Calculated properties

cubic Na3BiO3 (I-43m) by r2SCAN meta-GGA -> gap slope with pressure -12.1 meV/GPa, calculated gap slope with log volume 0.55 eV, calculated least direct gap slope with log volume 0.37 eV, hydrostatic bulk modulus 45.0 GPa